DFT results

We ran HSE06 on Bi$_{2}$RhY(100) (space group P4/nmm) (9.0-Å-thick slab) (remark: doubtful: it includes the strain energy of another functional's geometry) and found that its surface energy σ is 0.65 J/m2.

When GaAg$_{3}$Pd$_{4}$(100) (space group I4/mmm) (6.2-Å-thick slab) is calculated with r²SCAN, the surface energy σ is 1.26 J/m2.